Simulation summary

SrBaH4 (space group P4/mmm), neutral Sr-on-Ba antisite, 24-atom cell, from the pure elements by PBEsol (remark: doubtful: it includes the strain energy of another functional's geometry) -> formation energy -0.08 eV
Mo₃TaS₆Te₂ (space group P6̄m2, No. 187), neutral V_Te, 36-atom cell, from the pure elements by LDA (remark: doubtful: it includes the strain energy of another functional's geometry) -> formation energy 1.60 eV
SnZnCdGeO₆ (space group R3, No. 146), neutral V_Ge, 40-atom cell, from the pure elements by PBE -> formation energy 9.30 eV
C14 ZrAl2 (space group P63/mmc), neutral Al vacancy (site 2 of 2), 36-atom cell, Al-rich by PBEsol -> formation energy 2.15 eV
AlCuNBr (space group I2₁2₁2₁, No. 24), neutral V_Cu, under +1.6% of biaxial strain in the (001) plane (on the ordered crystal's own axes), 32-atom cell, from the pure elements by PBEsol -> formation energy 1.22 eV
beta-LiAl (space group Fd-3m), neutral Al vacancy, 32-atom cell, Al-rich by PBEsol -> formation energy 0.84 eV
ReMoS₂Te₂ (space group Imm2, No. 44), neutral V_Re, 24-atom cell, from the pure elements by TPSS (remark: doubtful: it includes the strain energy of another functional's geometry) -> formation energy 2.21 eV
RuWN₂ (space group P3m1, No. 156), neutral V_W (site 1 of 2), 32-atom cell, from the pure elements by PET-OMAD-S (machine-learned potential) -> formation energy -0.34 eV
HfZrO₄ (HZO) (space group Pmmn, No. 59), neutral V_O (site 3 of 4), 48-atom cell, from the pure elements by MACE-MPA-0+D3(BJ) (machine-learned potential) -> formation energy 4.17 eV
In4AlGaP4As2 (space group P2), neutral Ga-on-In antisite (site 1 of 2), 24-atom cell, from the pure elements by PBE (remark: doubtful: it includes the strain energy of another functional's geometry) -> formation energy -0.48 eV
MoNb₂N₃ (space group Cmcm, No. 63), neutral Cᵢ, 36-atom cell, from the pure elements by PET-OMat-S (machine-learned potential) -> formation energy 4.43 eV
TiZrHf₂Si₄ (space group Pm, No. 6), neutral V_Si (site 1 of 4), 32-atom cell, from the pure elements by PBEsol -> formation energy 2.98 eV
Al₂Mg (space group P3̄m1, No. 164), neutral V_Mg, 27-atom cell, Al-rich by LDA -> formation energy 0.86 eV
Sn₂S₃Te (space group P3m1, No. 156), neutral Te_Sn (next to 6 S), 24-atom cell, from the pure elements by PET-OMAD-S (machine-learned potential) (remark: doubtful: it includes the strain energy of another functional's geometry) -> formation energy 1.40 eV
ZnCdO₂ (space group P3m1, No. 156), neutral Cdᵢ, 36-atom cell, from the pure elements by PET-OMAD-S (machine-learned potential) -> formation energy 1.97 eV
Al₄BAs₅ (space group R3m, No. 160), neutral V_Al (site 3 of 4), 40-atom cell, from the pure elements by MACE-MPA-0+D3(BJ) (machine-learned potential) -> formation energy 3.36 eV
Cu₂Ru₅NbTa₆ (space group Pm, No. 6), neutral Ru_Cu (13-fold site), 28-atom cell, from the pure elements by PBEsol -> formation energy -0.92 eV
CoIrSi₂ (space group P2₁, No. 4), neutral Si_Co, 32-atom cell, from the pure elements by PBEsol -> formation energy 3.59 eV
ZnCr₂O₄ (zinc chromite) (space group I4₁/amd, No. 141), neutral V_Cr, 28-atom cell, from the pure elements by r²SCAN (remark: doubtful) -> formation energy 6.47 eV
Mg₄SeTe₃ (space group P3m1, No. 156), neutral V_Mg (site 2 of 4), under -1% of biaxial strain in the (0001) plane (on the ordered crystal's own axes), 32-atom cell, from the pure elements by SevenNet-0 (machine-learned potential) -> formation energy 2.14 eV
Si₇Ge (space group P4̄3m, No. 215), neutral Ge_Si (next to 1 Ge and 3 Si), 32-atom cell, Si-rich by PBE -> formation energy -0.03 eV
W2MoGeSi5 (space group I4mm), neutral Mo-on-Si antisite (site 3 of 5), 36-atom cell, from the pure elements by PET-OMat-S (machine-learned potential) -> formation energy 2.45 eV
HfSSe (space group P3m1, No. 156), neutral Seᵢ, under +1.5% of biaxial strain in the (0001) plane, 27-atom cell, from the pure elements by LDA (remark: doubtful: it includes the strain energy of another functional's geometry) -> formation energy 1.57 eV
InB₂P₂As (space group I4̄m2, No. 119), neutral V_P, 30-atom cell, from the pure elements by SevenNet-0 (machine-learned potential) -> formation energy 1.45 eV
InSc₃YN₅ (space group Cm, No. 8), neutral V_Sc (site 2 of 3), 30-atom cell, from the pure elements by PET-OMat-S+D3(BJ) (machine-learned potential) -> formation energy 9.45 eV
Ag2HfWS6 (space group R3), neutral Hf-on-Ag antisite (6-fold site), 30-atom cell, from the pure elements by LDA (remark: doubtful: it includes the strain energy of another functional's geometry) -> formation energy -4.38 eV
Al₂GaInSe₆ (space group P1, No. 1), neutral Gaᵢ, 30-atom cell, from the pure elements by PBEsol (remark: doubtful) -> formation energy 0.90 eV
KFe2As2 (space group I4/mmm), neutral K vacancy, 25-atom cell, from the pure elements by MACE-MPA-0 (machine-learned potential) -> formation energy 1.53 eV
BiSbTe3, neutral Bi-on-Te antisite (next to 3 Bi and 3 Sb) in a sheet, 20-atom cell, from the pure elements by SCAN (remark: doubtful: it includes the strain energy of another functional's geometry) -> formation energy 1.25 eV
CdLi₄Na₂Cl₈ (space group I4/mmm, No. 139), neutral Cd_Na, 30-atom cell, from the pure elements by SevenNet-0 (machine-learned potential) -> formation energy 1.86 eV
Sn₂CdAu (space group P3̄m1, No. 164), neutral Hᵢ, 36-atom cell, from the pure elements by LDA (remark: doubtful: it includes the strain energy of another functional's geometry) -> formation energy 0.34 eV
ReMo₃S₇Te (space group P3m1, No. 156), neutral Re_Mo (site 1 of 3), 36-atom cell, from the pure elements by MACE-MPA-0 (machine-learned potential) (remark: doubtful: it includes the strain energy of another functional's geometry) -> formation energy 1.23 eV